crystal	symmetry	system	functional	remark	result
α-Al2O3	R-3c	Sc on Al's site, charge -1, spin 1/2, about C1 symmetry, nucleus: Al with 6 O at 1.84 to 2.00 Å, 2.85 Å from the atom with the most spin	hybrid DFT (HSE06)	the isotropic part lacks core polarization	aluminum-27 A-tensor principal value closest to zero 6.27 MHz; intermediate-magnitude principal value of the ²⁷Al hyperfine tensor 6.45 MHz; principal ²⁷Al hyperfine coupling of largest magnitude 8.14 MHz
bare (-111) surface of monoclinic HfO2	-	Sn atom (bonded to 4 N, and to 2 O of the surface) of intact adsorbed Sn(NMe2)4, adsorption density 0.76 nm⁻²	PBEsol ΔSCF on r2SCAN+rVV10 geometries	its lab check passed, but had no case like this; its calibration, in a metal, may not carry over	Sn 3d5/2 BE (vs. E_vac of the adsorbate-free surface, one-point calibration to experiment) 490.89 eV
incoming H atom adsorbed on Rh(211) with 9.4 CO per nm² already on the surface	-	1.07 nm² surface supercell	rev-vdW-DF2	-	net adsorbate charge (Bader partitioning of the electron density) -0.10 e; adsorption-induced work function change 0.08 eV; top harmonic vibrational frequency of the adsorbed species 1163 1/cm
TaF5 on the 2×1 reconstructed Si(100) surface terminated by one Cl per dimer atom	-	intact molecule, surface coverage 0.85 nm^-2	r2SCAN+rVV10	at best metastable, as a reacted form is lower in r2SCAN+rVV10	Bader net charge on the adsorbed molecule or its fragments -0.09 e; change in vacuum level on adsorption 0.29 eV
clean GaAs(111)A-2×2	-	reaction H2O(g) → OH* + H* (dissociative adsorption; OH goes to the Ga atom and H to the As atom) at two bonded surface atoms (bare Ga and bare As), 1.66 nm² cell	rev-vdW-DF2//r2SCAN+rVV10	r2SCAN+rVV10 missed its lab check on barriers	activation barrier from the adsorbed state 1.23 eV; TS energy vs. separated reactants 0.85 eV; reverse activation energy 0.84 eV
α-quartz silica	P3221	N-Mg pair (N_{O}–Mg_{Si}), energetically preferred configuration in each charge state	hybrid DFT (HSE06)	the supercell may bias an open shell's anisotropy; not checked against measurements	change in defect formation energy at -1.5% volumetric strain under hydrostatic deformation, charge state 0 -52 meV; change in defect formation energy at +1.5% volumetric strain under hydrostatic deformation, charge state 0 63 meV; change in defect formation energy at -2% biaxial strain in the (001) plane for charge state 0 -257 meV; formation enthalpy change of the defect in charge state 0 with uniaxial loading along [100] to -1% strain, preferred orientation -197 meV; formation enthalpy change of the defect in charge state 0 with uniaxial loading along [100] to +1% strain, preferred orientation -79 meV
O on N's site with added H near the interface of Al2O3 on GaN(0001)	-	4.1 Å into the GaN from interface 1, the Ga face, (0001), of GaN against Al2O3	DFT (r2SCAN)	one site in one model; one charge is only metastable; the passivant doesn't stay bonded at the defect; its depth differs with its charge; the same calculation in HSE06 missed its lab check	trap energy E_T − E_V for the +2/+1 transition, with respect to the GaN valence band 3.26 eV
dissociation of RuCl4* into RuCl3* and Cl* on the Al-terminated RuAl(100) surface precovered with 14.9 Al atoms/nm²	-	1.07 nm² surface supercell	harmonic transition-state theory on rev-vdW-DF2	this method missed its lab check on clean surfaces' barriers; an adsorbed state may be short-lived; the saddle has no imaginary mode on a rigid slab; the layer is metastable; the saddle is mainly another motion than the bond's breaking; may be too fast, as any rise to the separated fragments isn't counted	log10 k_fwd (s⁻¹) at 200 °C 11.6; log10 k_fwd (s⁻¹) at 300 °C 11.8; log10 k_fwd (s⁻¹) at 400 °C 11.9
added Na atom in a-HfSiO4	-	charge state +1, averaged over cells	RPA on r2SCAN's orbitals	not checked against measurements; a learned potential made the glass; a lower path may be missing; from 1 of 3 cells	change from r2SCAN in the barrier to migrate 10 Å from the lowest site 0.00 eV
amorphous In-Ga mixed oxide with a molar In-to-Ga ratio of 2:1	-	In atom (bonded to 6 O; 3.87 Å from the defect) at an O vacancy holding two H (charge +2; as one H on metal and a hydroxyl; the missing O was bonded to 1 In and 2 Ga; nearest metals Ga at 2.0 Å, Ga at 2.1 Å, In at 2.4 Å, In at 3.0 Å and Ga at 3.7 Å)	LAK on r2SCAN geometries	such values missed their lab check, which had only other elements; a learned potential made the glass	¹¹⁵In nuclear quadrupole coupling constant (C_Q) 197 MHz
amorphous InGaZnO4 of low density (5.53 g/cm³)	-	O atom (bonded to 2 In and 2 Ga; 3.28 Å from the defect) at an O vacancy with one H 2.6 Å away (charge -1; as H on metal; the missing O was bonded to 2 In and 1 Zn; the metals nearest to the vacant site are In at 1.5 Å, In at 1.9 Å, Zn at 3.3 Å, Zn at 3.4 Å and Zn at 3.5 Å)	LAK on r2SCAN geometries	such values missed their lab check; a learned potential made the glass; the structure isn't a minimum in HSE06; metals trap two of the electrons, and in HSE06 such forms are almost never as stable as charge +1	C_Q (e²qQ/h) of ¹⁷O 2.20 MHz
H2(ads) on Cl-precovered Mo(321) with an Cl areal density of 7.2 × 10^14 cm⁻²	-	1.11 nm² surface supercell	r2SCAN+rVV10//rev-vdW-DF2	a rough estimate, and no saddle	molecular penetration barrier of the covering layer, gas-phase reference 0.19 eV